Computed values

compound; space group; system; method; remark; result
β-Si3N4(0001) with 6.0 NH2 and 6.0 NH per nm²; -; one impact of a neutral 25 eV Ar atom, incident along the normal, aimed at a point 0.1 Å from the highest Si atom, on a line that passes 0.52 Å from H 0.9 Å above the top and 0.98 Å from N at the top, slab at 0 K; r2SCAN molecular dynamics; one trajectory, not a mean; "kinetic energy of the atoms that stay (at the run's end, after 226 fs) 5.29 eV; gain in potential energy (at the run's end, after 226 fs) 7.85 eV; energy carried off by the damping that stands for the surrounding solid (at the run's end, after 226 fs) 8.79 eV"
Si–N bond cleavage in the silicon nitride cluster model Si(OH)3-NHSi(OH)3 by F⁻ with NH4⁺ in aqueous solution; -; 3 extra explicit H2O, [preassociated etchant] = 1 M, associative mechanism; LC-ωPBE-D3(BJ)/SMD//B3LYP-D4; "this method missed its lab check; ωB97M-V's Si-N barriers are far below those from measured etch rates"; "Gibbs energy barrier at 25 °C (largest rise from the reactants or any minimum reached first) 39.0 kJ/mol; log10 of the Eyring rate per bond in s⁻¹ (25 °C, 1 mol/L of preassociated etchant) 6.0"
cubic diamond (C); -; Al-vacancy complex (Al_{C}–V_{C}), charge -2, spin 1/2, about C2h symmetry, nucleus: C with 3 C at 1.51 to 1.53 Å and 1 Al at 2.00 Å, 2.72 Å from the atom with the most spin, mean of 2 alike; HSE06 hybrid DFT; -; "principal ¹³C hyperfine value (smallest in size) -5.08 MHz; principal ¹³C hyperfine value (middle in size) -5.12 MHz; principal ¹³C hyperfine value (largest in size) -5.40 MHz; core-polarization part of the isotropic ¹³C hyperfine coupling 0.06 MHz"
4H-SiC; -; complex of interstitial H and interstitial O (H_{i}–O_{i}), M_tot = 1 μ_B at q = 0, M_tot = 0 μ_B at q = -1, metastable state at q = -1; r2SCAN meta-GGA; "one charge is never the lowest (negative U); one charge would lose its carrier to a band; such values missed their lab check"; "relaxation energy (charge 0, from the geometry of charge -1) 0.66 eV; Huang Rhys factor (charge 0, from the geometry of charge -1) 17; effective phonon energy (charge 0, along the 0/-1 configuration coordinate) 35 meV; effective phonon energy (charge -1, along the 0/-1 configuration coordinate) 36 meV; emission width at 0 K (hole capture at charge -1) 0.42 eV"
gaseous BaO; -; name: barium monoxide; binary-encounter-Bethe (BEB) theory on G0W0 levels//ωB97X-D3(BJ); "not checked against measurements; too low, as an outer core shell is left out; G0W0's first level is far from the vertical ionization energy"; "electron-impact ionization rate coefficient (Maxwellian electrons, kT = 2 eV) 3.8e-15 m³/s; electron-impact ionization rate coefficient (Maxwellian electrons, kT = 3 eV) 1.4e-14 m³/s; electron-impact ionization rate coefficient (Maxwellian electrons, kT = 5 eV) 4.5e-14 m³/s; electron-impact ionization rate coefficient (Maxwellian electrons, kT = 10 eV) 1.3e-13 m³/s"
LaCl3 (10-10); -; reaction La(PF3)* + PF3(g) → La(PF3)2* at a top La atom (originally bonded to 8 Cl), surface unit cell of 1.96 nm²; r2SCAN+rVV10; "not checked against measurements; a state may be metastable"; reaction energy of the ligand's uptake 0.62 eV
the product complex of the gas-phase protolysis Ir(Me-amd)(CO)2 + HCl → IrCl(CO)2 + HMe-amd; -; "singlet; HMe-amd: N,N'-dimethylacetamidine, Me-amd: N,N'-dimethylacetamidinate"; ωB97X-D3(BJ); -; "entropy at 298 K and 1 bar relative to the separated reactants -140.5 J/(mol K); total Hirshfeld charge on the first reactant's atoms 0.21 e"
aqueous oxidation of the Si-Sb bond of SiH2(OH)-SbH2 (a cluster model of antimony-doped silicon) by H2O2 with HCl; -; extra explicit H2O: 3, etchant: 1 M and preassociated, oxidation: multistep; ωB97M-V/SMD//B3LYP-D4; "this method missed its lab check; the change with temperature is unreliable; probably too high, as this functional overestimates saddles with a long O-O bond"; "Gibbs energy barrier at 80 °C (largest rise from the reactants or any minimum reached first) 105.0 kJ/mol; log10 of the Eyring rate per bond in s⁻¹ (80 °C, 1 mol/L of preassociated etchant) -2.7"
hydroxylated α-cristobalite SiO2(101) (single silanols, 4.9 OH/nm²); -; "reaction O-SiH2(NHtBu)* + H2O2 → O-SiH(NHtBu)(OH)* + H2O (oxidant's insertion; following O-H* + SiH2(NHtBu)2 → O-SiH2(NHtBu)* + tBuNH2; the grafted Si is bonded to one O of the surface), 1.63 nm² surface cell"; HSE06-D3(BJ)//r2SCAN+rVV10; -; lowest unoccupied level of the slab (after the step, with any gaseous product gone, relative to vacuum) -1.04 eV
amorphous mixed oxide of indium, gallium and zinc in the atomic proportions 1:4:1; -; "Ga atom (neighbours O at 1.83, 1.83, 1.86 and 1.87 Å; nearest metal In at 2.97 Å; 3.98 Å from the defect) at an O vacancy holding one H (charge 0; as H on metal; the missing O was bonded to 1 In and 2 Ga; nearest metals Ga at 1.7 Å, In at 2.2 Å, Ga at 2.9 Å, Ga at 3.2 Å and Ga at 3.6 Å)"; HSE06 on r2SCAN geometries; "a learned potential made the glass; it may ionize in a larger cell; this form is never the stable one in HSE06"; "net s spin on the atom (in its PAW sphere) 0.006 electrons; net p spin on the atom (in its PAW sphere) 0.004 electrons; net d spin on the atom (in its PAW sphere) 0.000 electrons"
Al2SbAs; P-4m2, No. 115; substitutional Sn on the Sb site (Sn_{Sb}), ordered compound, μ_i set to the pure elements; HSE06 hybrid DFT; not checked against measurements; "formation energy with Fermi level in mid gap 1.50 eV; most stable charge with Fermi level in mid gap -1 e; formation energy with Fermi level at valence band top (charge 0) 1.65 eV; formation energy with Fermi level at valence band top (charge -1) 2.17 eV"
NH3-mediated Si–O bond hydrolysis in Si(OSiH3)3–OH (SiO2 cluster model) in water; -; 3 added explicit waters, c(etchant) = 1 mol/L, along the associative path; LC-ωPBE-D3(BJ)/SMD//B3LYP-D4; "this method missed its lab check; in ωB97M-V/SMD it lies below a neighboring minimum, so is no barrier from that side"; Gibbs energy of the second transition state relative to the separated reactants (H transfer, 25 °C) 41.7 kJ/mol
Ga_1 on Ti(0001); -; -; transition-state theory on r2SCAN+rVV10 with PBEsol's prefactor; "this method missed its lab check on barriers; only a scale, as the barrier is under 3 kT"; "rate per path of hopping in the easiest direction (25 °C) 2.9e+11 s⁻¹; rate per path of hopping in the easiest direction (100 °C) 4.6e+11 s⁻¹; rate per path of hopping in the easiest direction (250 °C) 7.9e+11 s⁻¹; rate per path of hopping in the easiest direction (400 °C) 1.1e+12 s⁻¹"
(110) face of silicon with every top atom singly terminated by hydrogen and a subsequent HCl loading of 1.6 nm⁻²; -; recoil ejection of SiHCl2 from the surface, recoil: 4.212 eV to whole SiHCl2, direction: outward normal, surface attachment: 1 Si-Si bond, depth of group's Si below highest atom: 1.09 Å, cell: 1.25 nm², temperature: 0 K, one trajectory; r2SCAN molecular dynamics; -; "magnetic moment within the SiHCl2's atomic spheres (at 18.39 fs) 0.00 μB; magnetic moment within the SiHCl2's atomic spheres (at 40.39 fs) 0.00 μB; magnetic moment within the SiHCl2's atomic spheres (at 64.59 fs) 0.00 μB; magnetic moment within the SiHCl2's atomic spheres (at 97.59 fs) 0.00 μB; magnetic moment within the SiHCl2's atomic spheres (at 156.99 fs) 0.43 μB"
product complex (PC) for the silylation ZrF4(g) + SiHCl3(g) → Zr(SiCl3)F3(g) + HF(g); -; calculated as a singlet; ωB97M-V//ωB97X-D3(BJ); not checked against measurements; enthalpy at 298 K relative to the separated reactants 155.9 kJ/mol
SiH3CH3(ads) → SiH2CH3(ads) + H(ads) on TiSi2(111) (C54 phase, Si termination, Cl precoverage 10.3 nm⁻²); -; 1.36 nm² surface supercell; harmonic transition-state theory on RPBE//rev-vdW-DF2; "the layer has a lower arrangement that the search missed; the barrier may be too high, as the path starts above the reactants' lowest state; the surface itself rearranges; counts from the reactant's rearranged layer; the top may be too high, as its layer is in a higher form than the reactant's; may include a further rebuilding of the surface"; log10 of the reaction probability per collision from the gas (300 °C, if the layer doesn't block it) -24.9